{"compound": "(001) V2Ru surface", "space_group": "I4/mmm", "method": "DFT-r2SCAN", "work function Φ [eV]": 3.32}
{"compound": "V3Rh2", "space_group": "I4/mmm", "system": "(001) surface", "method": "DFT-r2SCAN", "work function Φ [eV]": 4.27}
{"compound": "(105) In2SbTe3 surface", "space_group": "Immm", "method": "RPBE", "work function Φ [eV]": 4.32}
{"compound": "(10-13) MoRu3 surface", "space_group": "P63/mmc", "method": "DFT-r2SCAN", "work function Φ [eV]": 4.42}
{"compound": "(110) Pt2MnSi surface", "space_group": "Pnma", "method": "DFT-r2SCAN", "work function Φ [eV]": 4.89}
{"compound": "(0001) Co3Al4 surface", "space_group": "R-3m", "method": "DFT-r2SCAN", "work function Φ [eV]": 4.57}
{"compound": "(132) NbPd6Au5 surface", "space_group": "Cmmm", "method": "RPBE", "work function Φ [eV]": 4.85}
{"compound": "(210) cubic perovskite strontium cobaltite surface", "space_group": "Pm-3m", "method": "DFT-r2SCAN", "work function Φ [eV]": 5.03}
{"compound": "(210) FeSi-type ZrSb surface", "method": "DFT-r2SCAN", "work function Φ [eV]": 4.27}
{"compound": "SmPd3S4", "space_group": "Pm-3n", "system": "(211) surface", "method": "DFT-r2SCAN", "work function Φ [eV]": 5.06}
{"compound": "Sc3TeSe", "space_group": "P21/m", "system": "(100) surface", "method": "DFT-r2SCAN", "work function Φ [eV]": 2.93}
{"compound": "(111) NiZnAl4 surface", "space_group": "I41/amd", "system": "no spin", "method": "DFT-r2SCAN", "work function Φ [eV]": 4.44}